Calculated properties

We ran RPBE on r²SCAN geometries on one impact of a neutral 50 eV Ar atom on Si(100)-(2×1), with one Cl on each dimer atom (incident at 75° from the normal, on a line that passes 0.97 Å from Cl 1.9 Å above the top and 0.70 Å from Cl 1.9 Å above the top, slab at 0 K, at the moment of the greatest force on the projectile) (remark: not checked against measurements; one trajectory, not a mean) and found that its system potential energy measured from that of the unperturbed target and the free projectile is 6.52 eV.
When one impact of a neutral 4 eV Xe atom on bare Pt(111) (incident at 45° from the normal, on a line that passes 1.72 Å from Pt at the top and 1.99 Å from Pt at the top, slab at 0 K, at the moment of the greatest force on the projectile) is calculated with r²SCAN+rVV10 on r²SCAN geometries (remark: not checked against measurements; one trajectory, not a mean), the system potential energy measured from that of the unperturbed target and the free projectile is 1.10 eV.
We ran PBEsol on r²SCAN geometries on one impact of a neutral 25 eV He atom on bare W(100) (incident along the normal, on a line that passes 0.19 Å from W 1.5 Å below the top and 0.21 Å from W 4.7 Å below the top, slab at 0 K, at the moment of the greatest force on the projectile) (remark: not checked against measurements; one trajectory, not a mean) and found that its system potential energy measured from that of the unperturbed target and the free projectile is 22.85 eV.
When one impact of a neutral 5 eV Ar atom on (0001) face of graphite (incident at 60° from the normal, on a line that passes 1.80 Å from C at the top and 0.95 Å from C at the top, slab at 0 K, at the moment of the greatest force on the projectile) is calculated with r²SCAN+rVV10 on r²SCAN geometries (remark: not checked against measurements; one trajectory, not a mean), the system potential energy measured from that of the unperturbed target and the free projectile is 0.76 eV.
We ran RPBE on r²SCAN geometries on one impact of a neutral 25 eV He atom on pristine (-111) facet of m-HfO₂ (incident along the normal, aimed at a point 0.1 Å from the highest Hf atom, on a line that passes 1.69 Å from O at the top and 0.10 Å from Hf 0.9 Å below the top, slab at 0 K, at the moment of the greatest force on the projectile) (remark: not checked against measurements; one trajectory, not a mean) and found that its system potential energy measured from that of the unperturbed target and the free projectile is 24.84 eV.
We ran RPBE on r²SCAN geometries on one impact of a neutral 5 eV O atom on pristine ruthenium (0001) surface (incident along the normal, aimed at a point 0.1 Å from the highest Ru atom, on a line that passes 0.10 Å from Ru at the top and 1.48 Å from Ru 2.0 Å below the top, slab at 0 K, at the moment of the greatest force on the projectile) (remark: not checked against measurements; one trajectory, not a mean) and found that its system potential energy measured from that of the unperturbed target and the free projectile is 4.77 eV.
We ran RPBE on r²SCAN geometries on one impact of a neutral 35 eV Ar atom on rearranged form of amorphous SiO2 with F (incident along the normal, on a line that passes 0.56 Å from F 1.4 Å below the top and 0.92 Å from Si 2.3 Å below the top, slab at 0 K, at the moment of the greatest force on the projectile) (remark: not checked against measurements; one trajectory, not a mean; a learned potential made the glass) and found that its system potential energy measured from that of the unperturbed target and the free projectile is 11.92 eV.